Crystal & Space group & Theory & Result \\
\hline
MgZr$_{3}$C (magnesium zirconium carbide) & Pm$\bar{3}$m & DFT-r2SCAN & density of states within about 0.2 eV of the Fermi level 0.480 states/eV per atom; Drude plasma energy (mean over directions) 3.728 eV; resistivity times mean free path, ρλ (mean over directions) 16.90 10⁻¹⁶ Ω m² \\
HfZrO & P3m1 & DFT (LDA) & density of states within about 0.2 eV of the Fermi level 0.295 states/eV per atom; mean Fermi velocity 5.026 10⁵ m/s \\